DFT results

Bi2Te3, nanosheet, biaxially strained in plane by +1% by PBE+D3(BJ) => lowest optical phonon at the zone centre (negative if imaginary) 40.25 cm⁻¹
ScIn3O6 [Cm] by SevenNet-l3i5 (machine-learned potential) => lowest optical phonon at the zone centre (negative if imaginary) 36.84 cm⁻¹
luzonite-type In0.25Ga0.75N by PET-OMat-S (machine-learned potential) => lowest optical phonon at the zone centre (negative if imaginary) 147.2 cm⁻¹
ordered Sn0.25Si0.75 [P-4m2, No. 115], under uniaxial strain of +2.25% in the [110] direction by PET-OMat-S (machine-learned potential) => lowest optical phonon at the zone centre (negative if imaginary) 99.55 cm⁻¹
Pb3S2Se [I4/mmm, No. 139] by DFT (PBEsol) => lowest optical phonon at the zone centre (negative if imaginary) 27.58 cm⁻¹
β-Li3N by MACE-MPA-0 (machine-learned potential) => lowest optical phonon at the zone centre (negative if imaginary) 237.2 cm⁻¹
Al3PAs2 [Imm2] by DFT (PBE) => lowest optical phonon at the zone centre (negative if imaginary) 95.91 cm⁻¹, mean electronic relative permittivity 9.057
Y2GeSiO7 [Cm, No. 8] by SevenNet-l3i5+D3(BJ) (machine-learned potential) => lowest optical phonon at the zone centre (negative if imaginary) 88.98 cm⁻¹
3R-TaS2 [R3m, No. 160], pressure: 0.5 GPa by r2SCAN+D3(BJ) => lowest optical phonon at the zone centre (negative if imaginary) 234.1 cm⁻¹
IrO2 [P42/mnm], -3% uniaxial strain along [110] by PET-OMat-S (machine-learned potential) => lowest optical phonon at the zone centre (negative if imaginary) 166.1 cm⁻¹
Hf6CN5 [C2/m] by PET-OMAD-S (machine-learned potential) => lowest optical phonon at the zone centre (negative if imaginary) 117.5 cm⁻¹
trigonal Te by PBE+D3 => lowest optical phonon at the zone centre (negative if imaginary) 89.77 cm⁻¹
HfCrC2 [P4/mmm, No. 123] by MACE-MPA-0 (machine-learned potential) (remark: not the ground state) => lowest optical phonon at the zone centre (negative if imaginary) -226.7 cm⁻¹
ordered InAs0.75P0.25 [P-43m, No. 215], under biaxial strain of +1.6% in the (001) plane by PET-OMat-S (machine-learned potential) => lowest optical phonon at the zone centre (negative if imaginary) 55.47 cm⁻¹
KBiO2 [R-3m, No. 166] by PBE+D3(BJ) => lowest optical phonon at the zone centre (negative if imaginary) 60.88 cm⁻¹
GaAlNAs [P3m1], on the lattice of GaAlNP by PET-OMAD-S (machine-learned potential) => lowest optical phonon at the zone centre (negative if imaginary) 87.76 cm⁻¹
ordered HgS0.5Se0.5 [P3m1, No. 156], under biaxial strain of +1.2% in the (0001) plane by DFT (PBEsol) => lowest optical phonon at the zone centre (negative if imaginary) 22.76 cm⁻¹
orthorhombic Ca2Si, under uniaxial strain of -2% in the [010] direction by DFT (r2SCAN) => lowest optical phonon at the zone centre (negative if imaginary) 94.15 cm⁻¹
Hf2N2S [P-3m1] by DFT (PBEsol) => lowest optical phonon at the zone centre (negative if imaginary) 120.4 cm⁻¹
ordered TiPtGe0.5Si0.5 [P-4m2, No. 115] by PW91 => lowest optical phonon at the zone centre (negative if imaginary) 110.5 cm⁻¹
Hg2BeSTe2 [Imm2, No. 44] by SevenNet-0 (machine-learned potential) (remark: doubtful: it relaxed to a cell whose proportions differ from the given one's by over 8%) => lowest optical phonon at the zone centre (negative if imaginary) 16.56 cm⁻¹
HfO2 [P42/nmc, No. 137], -3% biaxial strain in (001), no Poisson relaxation by PET-OMAD-S (machine-learned potential) => lowest optical phonon at the zone centre (negative if imaginary) 119.6 cm⁻¹
PbZnTe2 [P-4m2, No. 115] by DFT (PBE) => lowest optical phonon at the zone centre (negative if imaginary) 33.80 cm⁻¹
Mo3S4Se2, nanosheet, biaxially strained in plane by +1% by Stillinger-Weber (force field) => lowest optical phonon at the zone centre (negative if imaginary) 107.9 cm⁻¹